Computed values

compound; symmetry; system; theory; remark; result; experiment
MgO (magnesium oxide); Fm-3m; -; r2SCAN meta-GGA; -; "Fröhlich polaron coupling constant α_e of conduction-band electrons 1.74; Fröhlich polaron binding energy for electrons 158.8 meV; Fröhlich polaron mass for electrons 0.515 m_0; Fröhlich hole–LO-phonon coupling constant α 3.89; binding energy of the large hole polaron 366.8 meV; hole large-polaron effective mass 5.919 m_0"; -
BaRh2Si9; C2/c; -; r2SCAN meta-GGA; -; cell volume per atom 17.3 Å³ per atom; -
Ru7B3; P6_3mc; -; DFT (PBEsol); -; bulk modulus B 325 GPa; -
KV3O8 (potassium trivanadate); P2_1/m; -; a fit to the RPA's screening (on r2SCAN's bands); -; range-separation parameter 1.34 Å⁻¹; -
Mg4Ni; P4/nbm; -; r2SCAN meta-GGA; -; bulk modulus B 44 GPa; -
AgCdInS3; P2_1; -; an optimally tuned hybrid (PBE-based, with a spin-orbit correction); -; theoretical smallest vertical gap minus fundamental gap at the optimally tuned hybrid level 0.00 eV; -
Bi15Zr16AsO56; R-3m; -; HSE06 hybrid DFT; -; theoretical band gap with SOC 2.58 eV; -
BaCuBi; P63/mmc; -; r2SCAN+rVV10; -; "ρ_calc 7.50 g/cm³; decomposition energy (negative if stable) 62 meV atom⁻¹; cohesion energy 3.64 eV per atom; total density of states (TDOS) at E_F 0.04 per eV per atom"; -
Ag2HgSiSe4; I-42m; -; HSE06+D3; -; ΔE_f -0.31 eV per atom; -
NaScTiO4; Pmc2_1; -; the study of doping limits (r2SCAN+rVV10, against HSE06's band edges); -; "n-type Fermi-level pinning position below the conduction band edge 0.43 eV; Fermi-level limit for hole doping, measured upward from the top of the valence band 2.25 eV; min(n-type doping limit below CBM, p-type doping limit above VBM) 0.43 eV"; -
Sc5NbN6; C2/m; (131) slab; r2SCAN meta-GGA; -; electron work function 2.28 eV; -
spinel ZnSc2S4; -; -; r2SCAN meta-GGA; -; "modulus of elasticity in shear 37 GPa; elastic modulus (E) 97 GPa"; -
Ta9Nb18CuB36; Imm2; without spin polarization; r2SCAN meta-GGA; -; ΔE_f -0.70 eV per atom; -
KV3O7; C2/m; (20-1) slab; r2SCAN meta-GGA; -; surface formation energy 0.65 J/m²; -
Ta2CoSi2; C2/m; (31-2) slab; r2SCAN meta-GGA; -; surface formation energy 2.36 J/m²; -
Bi2TeO6; Cmce; -; the study of doping limits (r2SCAN+rVV10, against HSE06's band edges); -; Fermi-level limit for hole doping, measured upward from the top of the valence band 1.50 eV; -
calcium ferrite (CaFe2O4); -; -; r2SCAN meta-GGA; -; "largest atomic magnetic moment 3.84 Bohr magnetons; saturation magnetisation μ_0M_s 0.00 T; E(lowest non-FM order) − E(FM) -151 meV per magnetic atom"; ordered moment = 4 μB (for Fe, 4.2 K)
Zn2Ni3SbO8; R-3m; -; r2SCAN meta-GGA; -; ΔE_f -1.44 eV per atom; -
Fe6AlGe; P4/mmm; elements: metals; r2SCAN meta-GGA; -; minimum site-exchange energy of two unlike atoms -0.07 eV; -
TiRuGe; Ima2; -; r2SCAN meta-GGA; -; ΔE_f -0.72 eV per atom; -
Pd8HfO(Se2O5)6(Se2O6)(SeO3); P1; -; r2SCAN+rVV10; -; theoretical band gap with SOC 0.89 eV; -
Zr5Pb3Si; P6_3/mcm; (10-10) slab; r2SCAN meta-GGA; on (10−10), next to Zr; "r2SCAN activation energy for dissociation of adsorbed H2 0.08 eV; dissociative chemisorption energy of H2 with fragments on neighbouring sites at the r²SCAN level -1.36 eV; transition-state (TS) energy for H2 splitting at the r2SCAN level -0.23 eV"; -
YIr3B2; P6/mmm; -; r2SCAN meta-GGA; -; total magnetic moment per atom 0.00 Bohr magnetons per atom; -
BaAl4O7; Pnma; -; HSE06 hybrid DFT; -; theoretical VBM–CBM gap 6.03 eV; -